rev-vdW-DF2 gives the dissociation of adsorbed H2O into adsorbed OH and H on Rh(111) at an EtCp precoverage of 1.9 nm⁻² (lateral cell area: 1.57 nm²) (remark: not checked against measurements) a reaction energy (each species adsorbed separately) of -0.07 eV.

optB88-vdW//rev-vdW-DF2 predicts that the reaction SiH(CH3)3* → SiH(CH3)2* + CH3* on Ru(0001) precovered with 9.8 O per nm² (1.02 nm² cell) (remark: the same calculation in rev-vdW-DF2 missed its lab check on clean surfaces' barriers; the barrier may be too high, as the path starts above the reactants' lowest state; the layer rearranges into a higher form than its reference, and a lower one may exist; DFT didn't follow the whole path) has an activation barrier from the adsorbed reactant of 1.72 eV.

r2SCAN with half a core hole predicts that an O atom (of a hydroxyl; neighbours In at 2.21 Å (which has 5 O), In at 2.25 Å (6 O), In at 2.45 Å (6 O); H at 0.975 Å; 0.98 Å from the defect) at interstitial H (charge +1; as a hydroxyl; nearest metals In at 2.6 Å, In at 2.6 Å, In at 2.6 Å, In at 2.7 Å and Zn at 2.8 Å) in amorphous oxide of In and Zn in the atomic ratio 2:1 (1 eV smearing, energy calibration from the experimental ZnO peak position) (remark: not checked against measurements; a learned potential made the glass; includes a lasting rearrangement of the glass) has a peak cross-section of the O K-edge absorption (1st of 3 peaks) of 1.15 Mb, a peak cross-section of the O K-edge absorption (2nd of 3 peaks) of 1.05 Mb and a peak cross-section of the O K-edge absorption (3rd of 3 peaks) of 0.52 Mb.

r2SCAN ΔSCF on r2SCAN+rVV10 geometries predicts that a C atom (in C12H29N3Ta; bonded to N and 3 C) of the adsorbed product of the step O-H* + Ta(NtBu)(NEt2)3 → O-Ta(NtBu)(NEt2)2* + HNEt2 on amorphous HfO2 with 6.7 OH per nm² (coverage 0.84 per nm²) (remark: not checked against measurements; one small patch, and a learned potential made the glass; the product may have lower forms) has a core-level C 1s binding-energy shift (relative to C bonded to N and 3 C in gaseous Ta(NtBu)(NEt2)3) of -0.75 eV, an initial-state part of the C 1s shift (relative to C bonded to N and 3 C in gaseous Ta(NtBu)(NEt2)3) of 0.10 eV and a final-state (screening) part of the C 1s shift (relative to C bonded to N and 3 C in gaseous Ta(NtBu)(NEt2)3) of -0.85 eV.

r2SCAN+rVV10 predicts that initially bare hexagonal La2O3(0001), after replacing 3.3 O per nm² by 2 F each (1.20 nm² cell) (remark: a rebuilt layer, which a real surface needn't reach; from a provisional projection) has a mean ICOHP of the intact back bonds to O before the modification (surface La bonded to 3 F of the added atoms) of -2.75 eV and a mean ICOHP of the intact back bonds to O after the modification (surface La bonded to 3 F of the added atoms) of -4.33 eV.

HISS gives P on Si's site near the interface of SiO2 on Si3N4 (0.9 Å into the amorphous SiO2 from interface 2, at a site bonded to 1 N + 3 O, Fermi level at the VBM of amorphous Si3N4, against black P and Si) (remark: one site in one model; not checked against measurements) a formation energy (charge +1) of 0.66 eV, a formation energy (charge 0) of 3.87 eV and a formation energy (charge -1) of 6.72 eV.

DFT-r2SCAN gives a Ga atom (bonded to 4 O; 3.63 Å from the defect) at interstitial H (charge -1; as H on metal; nearest metals Ga at 1.6 Å, Zn at 1.9 Å, Ga at 3.0 Å, Ga at 3.3 Å and Ga at 3.6 Å) in amorphous oxide of Ga and Zn in the atomic ratio 2:1 (remark: not checked against measurements; a learned potential made the glass; usually not the lowest form at this charge; includes a lasting rearrangement of the glass; without the cell's charged background, about 0.2 eV higher per unit of positive charge; with the core hole its sign may differ) an initial-state Ga 1s binding-energy shift (relative to its element's mean in the defect-free film) of 0.24 eV and an initial-state Ga 1s binding-energy shift (relative to the same atom without the defect) of 0.18 eV.

TASK on r2SCAN geometries gives heavily magnesium-doped BAs (F-43m, 1.1×10²¹ dopant atoms/cm³ on 3.12% of the boron sites) (periodic charge-neutral doping, pristine r2SCAN lattice constants, SOC not included) (remark: not checked against measurements) a Fermi level below the valence band edge of 0.358 eV and a Fermi level below the conduction band edge of 1.768 eV.

DFT-r2SCAN predicts that a Ga atom (with a share of the trapped electrons; neighbours O at 1.90, 1.93 and 1.98 Å; nearest metal Zn at 2.46 Å; 1.5 Å from the defect) at an O vacancy (charge 0; the missing O was bonded to 1 Ga and 2 Zn; nearest metals Ga at 1.5 Å, Zn at 1.5 Å, Zn at 1.9 Å, Ga at 3.0 Å and Zn at 3.3 Å) in amorphous oxide of Ga and Zn in the atomic ratio 1:2 (remark: such values missed their lab check; a learned potential made the glass) has a quadrupole coupling C_Q of ⁷¹Ga of -24.6 MHz and a field-gradient asymmetry η of 0.71.

TASK gives an O vacancy near the interface of SiO2-on-Si(001) (structure model 3) (d = 0.4 Å from interface 1 into a-SiO2, local coordination 2 × Si) (remark: one site in one model; shallow levels aren't counted) a stable charge across the gap of Si of 0.00 e.

RPBE predicts that diffusion of the pair of substitutional Mg and a vacancy on Si sites along the (131) twin boundary in C54 TiSi2 (cell setting with a < b < c) (remark: not checked against measurements) has a migration barrier (along [10-1]) of 1.52 eV, a migration barrier (in the plane, perpendicular to [10-1]) of 2.32 eV, a migration barrier in the easiest direction minus the bulk's of 0.51 eV and a migration barrier in the easiest direction minus the bulk's, plus the segregation energy of -1.11 eV.

ωB97X-D3(BJ) predicts that the reactant complex of the gas-phase ligand exchange PtHF5 + AlH3 → PtH2F4 + AlH2F (triplet) has a F-Al distance (additional bond between the two reactants) of 1.95 Å, a F-Al Mayer bond order (additional bond between the two reactants) of 0.44, a total Hirshfeld charge on the first reactant's atoms of -0.12 e and a net spin population on the first reactant's atoms of 1.03.

harmonic transition-state theory on RPBE//rev-vdW-DF2 gives the reaction CH3N(CH3)CH2C(CH2)O* → CH3N(CH3)CHC(CH2)O* + H* on Ni/Si-terminated NiSi(010) (axes b < a < c) a log10 of the forward rate constant in s⁻¹ (200 °C) of 12.3, a log10 of the forward rate constant in s⁻¹ (300 °C) of 12.8, a log10 of the forward rate constant in s⁻¹ (400 °C) of 13.1 and a log10 of the backward rate constant in s⁻¹ (300 °C, per site at unit coverages) of 6.8.

HSE06 on r2SCAN geometries predicts that Zn2SnO4 (P4122), with 12.5% of Zn replaced by Mo (3.1 × 10^21 cm^-3) (neutral dopant in a periodic supercell, site coordinated by 6 O, undoped r2SCAN lattice parameters, without SOC) (remark: this method missed its lab check) has a rise of the absorption edge (undoped host with as many electrons in rigid bands) of 1.940 eV, an optical effective mass (undoped host with as many electrons in rigid bands) of 0.567 m_e and a unscreened plasma energy (undoped host with as many electrons in rigid bands) of 2.74 eV.

rev-vdW-DF2 gives Al(CH3CH(CH2)CH3)2(EtCp)_ads → Al(CH3CH(CH2)CH3)(EtCp)_ads + CH3CH(CH2)CH3_ads on the Al-terminated Ni2Al3 (10-11) surface (remark: the barrier may be too low, as DFT didn't follow the whole path) a Al-C distance in the transition state (breaking bond) of 2.87 Å, a magnitude of the transition state's imaginary frequency (rigid slab) of 95 cm-1, a net Bader charge on the adsorbate in the transition state of -2.04 e and a zero-point correction to the forward barrier of 0.00 eV.

DFT-r2SCAN gives diffusion of interstitial W in vanadium aluminum carbide (V2AlC) (space group P63/mmc, no. 194) (remark: not checked against measurements; a structure wasn't relaxed in its final electronic state) a migration barrier (within the (001) plane) of 1.21 eV, a upper bound on the migration barrier (in all three dimensions) of 4.61 eV, a solution energy at the highest saddle (against bulk W) of 5.99 eV, an energy of the true interstitial above the lowest form, where it takes a host atom's site of 0.37 eV and a migration barrier as a true interstitial, never resting on a host atom's site of 0.99 eV.